HSE06 predicts that orthorhombic silver selenate in #70 has a calculated least direct gap of 2.07 eV and a calculated band gap with spin-orbit coupling of 2.05 eV.
r2SCAN gives V_Sb^0 in cubic Rh4Sb3SnTi4 in #215 (Sb-rich conditions) a formation energy of 4.4 eV.
vdW-DF3-opt2 gives Zr5As2Te4 in R-3m a formation energy of -1.0 eV/atom.
r2SCAN predicts that a (110)-oriented orthorhombic LaP6Si2 surface in #36 (remark: may be polar) has a surface energy of 0.9 J/m2.